monoclinic hafnium(IV) oxide, defect pair of a silicon-for-hafnium substitution and a niobium-for-hafnium substitution, charge 0, spin 1/2, about C1 symmetry, nucleus: Si with 4 O at 1.64 to 1.72 Å, part of the defect, 3.81 Å from the atom with the most spin
functional: hybrid DFT (HSE06)
net unpaired spin inside the atomic Voronoi polyhedron: 0.001 electrons

4H-carborundum (No. 186), defect pair of a gallium-for-silicon substitution and a boron-for-carbon substitution, 4H polytype, charge -1, spin 1/2, on the hexagonal site of Si and the quasi-cubic site of C, about Cs symmetry, nucleus: Si with 3 C at 1.89 to 1.90 Å and 1 B at 1.91 Å, 1.91 Å from the atom with the most spin, mean of 2 alike
functional: DD-PBE0 on HSE06 geometries
net unpaired spin inside the atomic Voronoi polyhedron: 0.019 electrons